First-principles data

F5LaMn (C2/c) by DFT (r2SCAN) (remark: not the ground state) → largest atomic spin magnetic moment 4.380 μ_B
IrPtSc2 (Cmmm) by DFT (r2SCAN) → cell length a 6.402 angstrom, b 6.661 angstrom, lattice parameter c 3.214 angstrom
SeSn2Te2 (R-3m) by DFT-LDA → lowest zone-center optical phonon frequency (negative if imaginary) 46.43 1/cm
Sc3ZnGa3Ge2 (P-62m) by DFT (PBEsol) → lowest zone-center optical phonon frequency (negative if imaginary) 86.61 1/cm